Formula; Symmetry; Case; Method; Remark; Enthalpy of formation [eV per atom]
Nb7C2N5; Immm, no. 71; Immm order with 48% unlike pairs; MACE-MPA-0 (machine-learned potential); -; -0.83
lanthanum scandate (LaScO3); P3m1, no. 156; -; MACE-MPA-0 (machine-learned potential); -; -3.49
CsCdInP2; C2/m; -; PBEsol; -; -0.27
Hf5RhRu4; P4/mmm, no. 123; -; PBEsol; -; -0.79
SnPtNi6; P4/mmm, no. 123; -; AM05; doubtful: it includes the strain energy of another functional's geometry; -0.13
MgLi2TiS4; I-42m, no. 121; -; MACE-MPA-0 (machine-learned potential); -; -1.32
Cd6S5Te; R3, no. 146; -; r²SCAN; -; -0.74
SnPb2STe2; C2/c, no. 15; -; HSE06; -; -0.39
YLuCr2O8; I-4m2, no. 119; spins ferromagnetic; r²SCAN; -; -2.79
Au3BiSe4; I-42m, no. 121; -; PBEsol; -; 0.04
TeO2Cl2; Fdd2, no. 43; -; SevenNet-l3i5+D3(BJ) (machine-learned potential); -; -0.45
Zr2TiCN2; P3m1; -; r²SCAN; -; -1.67